{"compound": "BaSb2P", "space_group": "C2/m, no. 12", "method": "HSE06 hybrid DFT", "mean interatomic distance between antimony and its 2 nearest neighbouring atoms [Å]": 2.685}
{"compound": "Sr4Zn2Sb3P", "space_group": "Cm, no. 8", "method": "HSE06 hybrid DFT", "mean interatomic distance between antimony and its 2 nearest neighbouring atoms [Å]": 2.763, "mean interatomic distance between phosphorus and its 2 nearest neighbouring atoms [Å]": 2.477}
{"compound": "Ba2SbAs3P2", "space_group": "P1, no. 1", "method": "HSE06 hybrid DFT", "mean interatomic distance between antimony and its 2 nearest neighbouring atoms [Å]": 2.570}
{"compound": "Be4Sn4P4BiSb3", "space_group": "P1", "method": "HSE06 hybrid DFT", "mean interatomic distance between antimony and its 2 nearest neighbouring atoms [Å]": 2.470}
{"compound": "Fr4Pd2SbAs", "space_group": "Amm2", "method": "r2SCAN meta-GGA", "mean interatomic distance between antimony and its 2 nearest neighbouring atoms [Å]": 2.571}